## CsYPuBr6 (#163)
r2SCAN+rVV10 results
m* of holes parallel to the (001) plane: 39 m0

## ZnGaAlS4 (#82)
r2SCAN meta-GGA results
m* of holes parallel to the (001) plane: 1.2 m0
hole effective mass along c: 1.2 m0